Computed values

- orthorhombic ordered Ga0.4Al0.6Sb (100) (#44), slab thickness = 4.4 Å: r2SCAN meta-GGA electron affinity 3.70 eV